Simulation summary

MgLuCu2 (Fm-3m, #225); DFT (PBEsol); mass per unit volume: 8.045 g/cm^3; mean NN distance: 2.797 Å; a-axis length: 6.459 Å; ⟨dNN⟩ (Lu site, 8-fold coordination): 2.797 Å
FePd2Ga (P4/mmm); DFT (PBEsol); mass per unit volume: 10.21 g/cm^3; mean NN distance: 2.667 Å; a-axis length: 3.873 Å; c-axis lattice parameter: 3.668 Å; ⟨dNN⟩ (Pd site, 12-fold coordination): 2.691 Å
PbPd6Bi (P4/mmm, #123); DFT (r2SCAN); mass per unit volume: 12.79 g/cm^3; mean NN distance: 2.885 Å; a-axis length: 4.097 Å; c-axis lattice parameter: 8.162 Å; ⟨dNN⟩ (Pb site, 12-fold coordination): 2.887 Å
Hf3ZrIn2C2 (P-6m2); DFT (r2SCAN); mass per unit volume: 10.30 g/cm^3; mean NN distance: 2.488 Å; a-axis length: 3.322 Å; c-axis lattice parameter: 29.70 Å
Pb2TiTaO6 (P4/mmm); DFT (r2SCAN); mass per unit volume: 9.540 g/cm^3; mean NN distance: 2.143 Å; a-axis length: 4.004 Å; c-axis lattice parameter: 8.026 Å; ⟨dNN⟩ (Ti site, 6-fold coordination): 2.005 Å
MgGa2GeO6 (R-3, #148); hybrid DFT (HSE06); mass per unit volume: 5.321 g/cm^3; mean NN distance: 1.921 Å; a-axis length: 4.985 Å; c-axis lattice parameter: 14.46 Å; ⟨dNN⟩ (Ga site, 3-fold coordination): 1.899 Å
Hf3Pt2PdAl3 (P-62m, #189); DFT (r2SCAN); mass per unit volume: 11.83 g/cm^3; mean NN distance: 2.666 Å; a-axis length: 7.132 Å; c-axis lattice parameter: 3.547 Å; ⟨dNN⟩ (Pd site, 6-fold coordination): 2.552 Å
Ti8Pt (I4/mmm, #139); DFT (r2SCAN); mass per unit volume: 6.429 g/cm^3; mean NN distance: 2.759 Å; a-axis length: 9.833 Å; c-axis lattice parameter: 3.088 Å; mean radius of the first coordination shell around the titanium site: 2.908 Å
P (Immm), at 4 GPa; r²SCAN+D3(BJ); mass per unit volume: 3.730 g/cm^3; mean NN distance: 2.291 Å; mean radius of the first coordination shell around the phosphorus site: 2.291 Å [measured: P (white (cubic), I-43m) at ambient pressure: density = 1.83 g/cm³]
NaInPH (P63mc); hybrid DFT (HSE06); mass per unit volume: 3.481 g/cm^3; mean NN distance: 2.179 Å; a-axis length: 4.095 Å; ⟨dNN⟩ (P site, 3-fold coordination): 2.542 Å
GaAl6Sb4As3 (R3m, #160); DFT (r2SCAN); mass per unit volume: 4.220 g/cm^3; mean NN distance: 2.542 Å; a-axis length: 4.215 Å; c-axis lattice parameter: 72.37 Å; ⟨dNN⟩ (Sb site, 4-fold coordination): 2.630 Å
ZnGeP2 (Pmn2_1, #31); hybrid DFT (HSE06); mass per unit volume: 4.100 g/cm^3; mean NN distance: 2.298 Å [measured: ZnGeP2 (chalcopyrite, I-42d): density = 4.17 g/cm³]
C6H4IN3 (Fdd2, #43); rVV10; mass per unit volume: 2.245 g/cm^3; mean NN distance: 1.266 Å; a-axis length: 14.63 Å; unit cell dimension b: 23.75 Å; c-axis lattice parameter: 8.342 Å; mean radius of the first coordination shell around the iodine site: 2.250 Å
Mg2TlAl2 (P2/m, #10); DFT (PBEsol); mass per unit volume: 4.934 g/cm^3; mean NN distance: 2.844 Å; a-axis length: 4.460 Å; unit cell dimension b: 3.171 Å; c-axis lattice parameter: 7.633 Å; conventional unit cell angle β: 106.9 deg
HfTaO4 (C2/m); DFT (r2SCAN); mass per unit volume: 8.511 g/cm^3; mean NN distance: 1.977 Å; a-axis length: 12.93 Å; unit cell dimension b: 3.986 Å; c-axis lattice parameter: 6.751 Å; conventional unit cell angle β: 108.2 deg
Fe5Ga (P4/mmm, #123); DFT (PBEsol); mass per unit volume: 8.591 g/cm^3
Sn2Se (P6_3/mmc, #194); DFT (r2SCAN); mass per unit volume: 6.599 g/cm^3; mean NN distance: 2.957 Å; a-axis length: 3.775 Å; c-axis lattice parameter: 12.90 Å; ⟨dNN⟩ (Sn site, 6-fold coordination): 3.119 Å
FePS4 (C2/m, #12); r²SCAN+rVV10; mass per unit volume: 3.431 g/cm^3; mean NN distance: 2.244 Å; a-axis length: 11.49 Å; unit cell dimension b: 3.219 Å; c-axis lattice parameter: 5.711 Å; conventional unit cell angle β: 99.84 deg
NiAu5Ag2 (I4/mmm, #139); DFT (PBEsol); mass per unit volume: 16.28 g/cm^3; mean NN distance: 2.795 Å; a-axis length: 3.993 Å; c-axis lattice parameter: 16.11 Å; ⟨dNN⟩ (Ni site, 12-fold coordination): 2.798 Å
Cd4SSe2Te (P2/m, #10); DFT (r2SCAN); mass per unit volume: 6.745 g/cm^3; mean NN distance: 2.839 Å; a-axis length: 7.031 Å; unit cell dimension b: 4.047 Å; c-axis lattice parameter: 7.035 Å; conventional unit cell angle β: 109.3 deg
Hf2InTe4 (P2/m, #10); DFT (r2SCAN); mass per unit volume: 6.877 g/cm^3; mean NN distance: 2.963 Å; a-axis length: 6.936 Å; unit cell dimension b: 3.995 Å; c-axis lattice parameter: 8.560 Å; conventional unit cell angle β: 91.21 deg
Sc3RhCo2 (I4/mmm, #139), I4/mmm order with 67% unlike pairs; DFT (PBEsol); mass per unit volume: 6.490 g/cm^3; mean NN distance: 2.693 Å; a-axis length: 4.411 Å; c-axis lattice parameter: 18.70 Å
PbGeS3 (P-31m, #162); r²SCAN+rVV10; mass per unit volume: 5.168 g/cm^3; mean NN distance: 2.343 Å; a-axis length: 6.549 Å; c-axis lattice parameter: 6.505 Å; ⟨dNN⟩ (Pb site, 6-fold coordination): 2.876 Å [measured: PbGeS3 (monoclinic, P21/c): density = 5.05 g/cm³]
In7GaN5Sb3 (R3m, #160); DFT (r2SCAN); mass per unit volume: 6.439 g/cm^3; mean NN distance: 2.239 Å; a-axis length: 3.541 Å; c-axis lattice parameter: 93.25 Å; ⟨dNN⟩ (N site, 4-fold coordination): 2.165 Å